DFT results

Compound & Case & Theory & Ba–Cl interatomic distance [angstrom] \\
\hline
gaseous BaCl⁻ & singlet, anion of: barium monochloride & ωB97X-D3(BJ) & 2.730 \\